Calculated properties

LuCo2SiC in Cmcm was studied in r2SCAN meta-GGA, where its volume equals 12.4 Å³ per atom.

LaZrRe4 in P-3m1 was studied in DFT (PBE), where its volume equals 18.8 Å³ per atom.

NdAuO2 in P63/mmc was studied in r2SCAN meta-GGA (remark: 4f moments left out), where its net magnetic moment equals 0.00 μB per atom.

Within HSE06 hybrid DFT, Mg3MoO6 in R3 is found to have a theoretical least direct gap of 4.02 eV.